Calculated properties

compound, symmetry, case, method, remark, result
reaction vtms* → Si(CH3)3* + CH2CH* on Al-terminated θ-CuAl2(001), -, "vtms: vinyltrimethylsilane, SiC5H12", RPBE//rev-vdW-DF2, -, activation energy from the adsorbed reactant 1.34 eV; TS energy vs. gas-phase reactant 0.80 eV
beta-Ga2O3, C2/m, "Cr on Ga's site, charge 0, spin 3/2, on the Ga site with 6 O at a mean 2.00 Å, about Cs symmetry, nucleus: Ga with 4 O at 1.83 to 1.86 Å, 3.3 Å from the atom with the most spin", DD-PBE0 on HSE06 geometries, the isotropic part lacks core polarization, A_iso(⁶⁹Ga) 8.66 MHz; dipolar hyperfine coupling T(⁶⁹Ga) (A∥ = A_iso + 2T) 0.77 MHz
"(In, P) co-doped TiO₂ in the α-PbO₂ structure (1 In and 1 P on Ti sites per 8 f.u.)", -, "energetically preferred among sampled configurations, mechanically free, P1 structure", HSE06 on r2SCAN+rVV10 geometries, not checked against measurements; the α-PbO2-type cell's phonons weren't tested, calculated energy band gap 4.3 eV
zinc-blende gallium(III) antimonide, -, "H on the Sb site (H_Sb), q = -2, H relaxed off-site to a vacancy–interstitial-like geometry, no electron–phonon scattering, defect density 1e20 cm⁻³", PBEsol (partly with r2SCAN force constants) + T-matrix and Boltzmann transport, "the same calculation in r2SCAN missed its lab check on dopants that give free carriers; the defect's scattering is probably a little low; from a small supercell, whose images affect the defect strongly; the host's gap nearly or wholly closes in this functional; rough, as an atom is too loosely held to be harmonic", relative decrease in lattice thermal conductivity κ_L at 300 K 79 %; additional thermal resistivity at 300 K 130 m K/kW
a 3-atom Rh cluster on monolayer MoTe2, -, "lowest form found, unreacted with the surface", r2SCAN+rVV10, this method missed its lab check; rests on an intact structure that is metastable against reacting with the surface, cluster binding energy per atom vs. separated adatoms on the surface (positive = bound) 0.38 eV; excess energy per atom relative to the bulk metal 2.34 eV; E_b = (E_slab + n E_atom − E_cluster/slab)/n 3.45 eV
"Bi_2 on H-terminated Si(100)-(2×1), one H per dimer atom", -, unreacted adsorbed state, r2SCAN+rVV10, this method missed its lab check, energy of the heaped or upright form less the flat-lying form -0.02 eV
AlSb, F-43m, "Ge on Sb's site, charge -1, no free-carrier scattering, 1e20 defects/cm³", PBEsol (partly with r2SCAN force constants) + T-matrix and Boltzmann transport, the same calculation in r2SCAN missed its lab check on dopants that give free carriers; the defect's scattering is probably a little low, mean phonon-defect scattering rate τ⁻¹ at a frequency of 0.5 THz 0.016 ns⁻¹; mean phonon-defect scattering rate τ⁻¹ at a frequency of 1 THz 0.34 ns⁻¹; mean phonon-defect scattering rate τ⁻¹ at a frequency of 1.5 THz 3.0 ns⁻¹; mean phonon-defect scattering rate τ⁻¹ at a frequency of 2 THz 12 ns⁻¹; mean phonon-defect scattering rate τ⁻¹ at a frequency of 3 THz 15 ns⁻¹
gaseous AlMe(OSiH3), -, name: methyl(siloxo)aluminium, binary-encounter-Bethe (BEB) theory on Hartree-Fock orbitals with an ωB97M-V threshold, not checked against measurements, Maxwell-averaged electron ionisation rate coefficient ⟨σv⟩ at T_e = 2 eV 6.2e-16 m³/s; Maxwell-averaged electron ionisation rate coefficient ⟨σv⟩ at T_e = 3 eV 3.5e-15 m³/s; Maxwell-averaged electron ionisation rate coefficient ⟨σv⟩ at T_e = 5 eV 1.9e-14 m³/s; Maxwell-averaged electron ionisation rate coefficient ⟨σv⟩ at T_e = 10 eV 8.7e-14 m³/s
the gas-phase protolysis SiBr4 + CH3OH → SiBr3OCH3 + HBr, -, -, ωB97M-V//ωB97X-D3(BJ), this method missed its lab check on activation energies, activation enthalpy at 298 K relative to the separated reactants on the singlet surface 56.4 kJ/mol
Al3Sc, Pm-3m, Mo on Al's site, DFT-r2SCAN, -, relaxation volume V_rel calculated with a supercell of 216 lattice sites 2.5 Å³; distance from the point-defect atom to the closest aluminum atom 2.80 Å; net atomic charge of the Mo defect atom from Bader analysis -1.29 e
a regular Ge-O bond near the interface of GeO2 on Ge(001), -, "1.4 Å into the amorphous GeO2 from interface 1, total charge 0, reaction: Ge-O + HF → Ge-F + H-O", HISS, one path at one site in one model; may include a change elsewhere in the stack; not checked against measurements, "E_TS − E(site⁰) − E(HF, gas) 0.49 eV; energy of the reaction-path end point relative to the neutral site and HF at infinite separation -0.24 eV"
the midpoint of the slip by 1/6[11-2] on (111) in a random fcc Cu0.917Ge0.083 alloy, -, without segregation, DFT-r2SCAN, not checked against measurements, GSFE 142 mJ/m²
single As dopant replacing a host atom 2.2 Å under the Nb(110) surface, -, -, rev-vdW-DF2, -, vertical position of As above the clean surface's outermost atoms -2.41 Å; deviation of the arsenic atom from the regular lattice position 0.17 Å; minimum As–Nb interatomic distance 2.77 Å; Bader charge on As -1.03 e; Δr_max (host atoms) 0.08 Å
gas-phase reaction Zr(NMe2)3(NEt2) → ZrH(NMe2)3 + EtN=CHMe, -, -, transition-state theory on r2SCAN-D4//PBE0-D3(BJ), not checked against measurements; the saddle lies below the separated products, base-10 logarithm of the high-pressure limiting rate constant (in s⁻¹) at 200 °C -4.4; base-10 logarithm of the high-pressure limiting rate constant (in s⁻¹) at 300 °C -1.4; base-10 logarithm of the high-pressure limiting rate constant (in s⁻¹) at 400 °C 0.8
isolated neutral C–Fe atom pair, -, "state: lowest found, energy reference: free atoms", scalar-relativistic r2SCAN, not checked against measurements, interaction potential at an internuclear distance of 0.35 Å 897.8 eV; interaction potential at an internuclear distance of 0.4 Å 642.5 eV; interaction potential at an internuclear distance of 0.45 Å 467.5 eV; interaction potential at an internuclear distance of 0.5 Å 340.3 eV; interaction potential at an internuclear distance of 0.6 Å 179.2 eV; interaction potential at an internuclear distance of 0.7 Å 93.98 eV
4H-carborundum, P6₃mc, "H at an interstitial site adjacent to H at an interstitial site (Hᵢ–Hᵢ), ground-state structure at each charge state q", DFT-HSE06, the pair may not be bound; not checked against measurements, "variation in defect formation energy with Fermi level at the top of the valence band, charge state -2, isotropic volume change of -1.5% 122 meV; variation in defect formation energy with Fermi level at the top of the valence band, charge state -2, isotropic volume change of +1.5% -121 meV; change in defect formation energy at -2% biaxial strain in the (001) plane for charge state -2, with the Fermi level at the VBM 51 meV; change in defect formation energy at +2% biaxial strain in the (001) plane for charge state -2, with the Fermi level at the VBM -450 meV; change in defect formation energy at -1% strain under uniaxial stress along [100] for charge state -2, most favorable orientation, Fermi level at the VBM -97 meV; change in defect formation energy at +1% strain under uniaxial stress along [100] for charge state -2, most favorable orientation, Fermi level at the VBM -128 meV"
copper, Fm3̄m, "Mn solute atom at the (111) surface, unreconstructed stepped (332) surface, 11.7 Å wide terraces, close-packed B steps with triangular microfacets, one step-edge Cu replaced by Mn every 7.6 Å along the edge", r2SCAN+rVV10 on rescaled PBEsol geometries, -, "Mn site moment, m(Mn) 4.2 μB"
polar o-phase of ZrO₂ (Pca2₁), -, -3% biaxial strain in the (111) plane of the film, DFT-r2SCAN, not checked against measurements, lattice constant a 5.214 Å; lattice parameter b 5.021 Å; unit-cell parameter c 5.051 Å
reaction of SiH₃I with SiH₄ to form Si₂H₆ and HI in the gas phase, -, -, transition-state theory with Eckart tunneling on r2SCAN-D4//ωB97X-D3(BJ), not checked against measurements, log10 of the bimolecular rate constant in cm³/(molecule·s) at 100 °C (high-pressure limit) -39.2; log10 of the bimolecular rate constant in cm³/(molecule·s) at 200 °C (high-pressure limit) -33.5; log10 of the bimolecular rate constant in cm³/(molecule·s) at 300 °C (high-pressure limit) -29.7; log10 of the bimolecular rate constant in cm³/(molecule·s) at 400 °C (high-pressure limit) -26.9
gaseous V(SH)3, -, name: tris(sulfanyl)vanadium, ωB97X-D3(BJ), -, distance from the vanadium centre to a ligand sulfur atom 2.237 Å; narrowest S–V–S angle 115 deg; widest angle at vanadium between two V–S bonds 120 deg
[Mn(NH₃)₂(H₂O)₄]^2+ + NH₃ <=> [Mn(NH₃)₃(H₂O)₃]^2+ + H₂O (aqueous), -, -, r2SCAN-D4/SMD//B3LYP-D4 with 12 explicit outer waters, the same calculation in ωB97M-V/SMD missed its lab check; the method's mean absolute error on like measurements is 1.9 log units, log10 of the stability constant at 25 °C 1.4
ferroelectric o-phase (Pca21) Hf₀.₅Zr₀.₅O₂ (111) layer between two grounded Ru (0001) contacts, -, "6 cation planes thick, ordered alloy, hcp Ru strained to fit the film, abrupt single-domain model, polarization counted from cubic fluorite, with 1/4 O removed for each outermost cation at its top interface, polarized toward the top interface, at the interface that the polarization points away from", r2SCAN+rVV10, not checked against measurements, out-of-plane separation Δz between the film's outermost cations and the electrode's terminating plane 2.88 Å; corrugation of the electrode plane nearest the film 0.14 Å; Bader charge per unit area of the electrode half nearer the interface 1.30 e/nm²; Bader atomic charge averaged over the film's outermost O atoms -1.24 e; height of the film's outermost O atom relative to its last cation plane 0.97 Å
hydrogenated amorphous silicon carbonitride (SiCN:H) with 39% H (modelled as Si36N22C28H54), -, "one He atom, at one cell's bottleneck, centred 2.11 Å from the nearest atom of the undisturbed glass, closest contact He to H 2.24 Å", r2SCAN+rVV10, the glass is a bond-switching model, "hop length d over the migration barrier 6.8 Å; largest net atomic displacement in the glass network on barrier crossing 0.0 Å; energy barrier for that single jump from its higher-energy side at coarser settings 0.07 eV; diffusion barrier of that individual hop from its more stable site, with coarser settings 0.08 eV"
RuF5 adsorbed on Ru(0001), -, -, optB88-vdW//rev-vdW-DF2, the same calculation in rev-vdW-DF2 missed its lab check on binding energies, harmonic Gibbs free energy of adsorption at 10 Pa and 200 °C -3.09 eV; harmonic Gibbs free energy of adsorption at 10 Pa and 300 °C -2.80 eV; harmonic Gibbs free energy of adsorption at 10 Pa and 400 °C -2.52 eV
hydrogenated a-SiCN containing 21 atom % H (Si₄₆N₃₂C₂₆H₂₈ supercell), -, "one He atom, lowest-energy site in one cell, centered 2.52 Å from the nearest atom of the pristine glass, shortest contact He–H 2.52 Å", r2SCAN on r2SCAN+rVV10 geometries, not checked against measurements; the glass is a bond-switching model, "solution energy E_sol (gas-phase reference, negative = bound) 0.02 eV"
β-ZrF₄(1̄11) surface, -, "ligand transfer F* + BCl3 → Cl* + BFCl2, which hands Cl to a top Zr atom (originally bonded to 6 F), surface unit cell of 1.80 nm²", r2SCAN+rVV10, this method missed its lab check on barriers, "activation energy E_a, referenced to the adsorbed state 0.44 eV; TS energy relative to separated reactants -0.09 eV; backward barrier from the adsorbed product state 0.68 eV; overall activation energy with desorption included, taken as the largest climb from any state to a later one 0.44 eV"
underdense amorphous InGaZnO₄ of density 5.24 g/cm³, -, "O atom (bonded to 1 In and 2 Ga; 2.87 Å from the defect) at an O vacancy holding two H (charge +2; as one H on metal and a hydroxyl; the missing O was bonded to 2 Ga and 1 Zn; nearest metals Ga at 1.9 Å, Ga at 1.9 Å, Zn at 2.6 Å, In at 3.6 Å and Ga at 3.8 Å)", HSE06 on r2SCAN geometries, "such values missed their lab check; a learned potential made the glass; the sign means little, as η is near 1", ¹⁷O quadrupolar coupling constant C_Q -4.07 MHz
reaction HI* + F* → HF* + I* on W(110), -, -, r2SCAN+rVV10//rev-vdW-DF2, the same calculation in rev-vdW-DF2 missed its lab check, E_act vs. separately adsorbed reactants 0.08 eV
amorphous CaMgSi2O6, -, "reaction Ca-O + H2O → Ca-OH + H-O of one molecule with one Ca-O bond, at one 2.45 Å bond picked for a low transition state and for a low product, with the attacked Ca bonded to 5 O, and the leaving O to 1 Si, 1 Mg and 1 Ca at angles of 98° and 137° to the bond", transition-state theory on r2SCAN+rVV10, "not checked against measurements; a learned potential made the glass; other bonds change too; may be several orders of magnitude too high; the search is unsure in glasses with a metal; rough, as the saddle's unstable mode wasn't resolved; no tunnelling or back reaction", base-10 logarithm of the unimolecular rate constant in s⁻¹ for reaction of the pre-reactive complex at 25 °C 8.6; reaction rate per bond at 25 °C in equilibrium with a gas reservoir at 1 bar (log10 of the value in s⁻¹) 8.6
gaseous ZnF, -, name: zinc monofluoride, ωB97M-V without VV10//ωB97X-D3(BJ), not checked against measurements, rotationally averaged electronic polarisability in the static limit 4.81 Å³
polar orthorhombic (Pca21) HfO2 with Lu on 12.5% of the cation sites and compensating vacancies on 3.12% of the O sites, -, "stress-free, one quasi-random Hf28Lu4O62 cell, lowest unconstrained path found for polarization reversal in 32 formula units", HSE06 on r2SCAN+rVV10 geometries, not checked against measurements, "transition-state energy for polarization switching, relative to the initial polar state 31.3 meV per formula unit"
gas-phase reaction Ni(CO)3(CNMe) → Ni(CO)2(CNMe) + CO, -, CNMe: methyl isocyanide, r2SCAN-D4//PBE0-D3(BJ), this method missed its lab check, bond dissociation enthalpy at 298 K 136.3 kJ/mol